DFT results

formula  symmetry  case  method  result
V7Ru5 intermetallic  Cmmm, No. 65  (010) facet, 18.9 Å thick film  PET-MAD-S 1.6 (machine-learned potential)  surface energy 2.49 J/m²
lutetium zirconium oxide Lu2Zr2O7  C2/m, No. 12  (110) facet, 10.9 Å thick film  HISS  electron affinity 2.42 eV
PtAg3Zn4 intermetallic  -  (110) surface slab, ≈8 Å thick, Ag → Cu substitution at the outermost Ag sites  DFT-HSE06  computed band gap 0.00 eV
G-phase Ti6Co7Al16  -  Fe(Co) center (site 1 of 2), 1 of 7 replaced  DFT-PBEsol  lattice constant a 11.67 Å; mean distance from the doped site to its 8 nearest neighbours 2.395 Å; change in volume per atom 0.120 %